DFT results

formula, symmetry, case, functional, remark, result, experiment
PdFe, #166, -, LDA (VWN), -, density of states within about 0.2 eV of the Fermi level 0.850 states/eV per atom; mean Fermi velocity 3.891 10⁵ m/s; spin polarisation near the Fermi level -65.75 %; largest spin moment on one atom 2.810 μB, "PdFe (CuAu type, P4/mmm): ordered moment 2.9 μB (for Fe, ordered state)"
Cu3Au, #129, -, DFT (r2SCAN), -, reflectance at 589 nm 71.07 %; extinction coefficient at 589 nm 3.414; extinction coefficient at 193 nm 1.531, -
AlGa4As2Sb3, #44, ε_biax = -1% in the (100) plane, hybrid DFT (HSE06), -, volume 26.0 Å³/atom, -
α-B2O3, -, +1.5% [0001] uniaxial strain, DFT (r2SCAN), -, lattice constant a 4.343 Å; lattice constant c 8.480 Å; density 2.503 g/cm³; mean distance to the nearest neighbour 1.368 Å; shortest distance from B to its first shell of neighbours 1.366 Å; longest distance from B to its first shell of neighbours 1.374 Å, "unstrained B2O3 (B2O3-I (hexagonal), P3121): density 2.56 g/cm³; unstrained B2O3 (P3121): a = 4.336, c = 8.34 Å"
SnPdAg, #216, -, DFT (r2SCAN), -, density 8.924 g/cm³; mean distance to the nearest neighbour 2.720 Å; lattice constant a 6.282 Å; mean distance from the Pd site to its 8 nearest neighbours 2.720 Å, -
InB4NP4, #160, -, MACE-MPA-0 (machine-learned potential), -, lowest optical phonon at the zone centre (negative if imaginary) 37.76 cm⁻¹, -
Cd2MgS2Se, #107, -, DFT (r2SCAN), -, theoretical band gap 0.62 eV, -
SnCo4Sc5, #123, -, HSE03, doubtful: it relaxed to a cell whose proportions differ from the given one's by over 8%, density of states within about 0.2 eV of the Fermi level 0.309 states/eV per atom; spin polarisation near the Fermi level 4.75 %; largest spin moment on one atom 1.679 μB, -